[rev-vdW-DF2] Sn2SiS4 [#14], Au dopant on a Sn site (AuSn) (3-fold site), 1 out of 8: lattice constant a = 8.182 Å, b lattice parameter = 8.236 Å, c-axis lattice parameter = 11.43 Å, avg. dopant–NN distance (3 neighbors) = 2.477 Å, per-atom volume change ΔV/V_0 = 0.039 %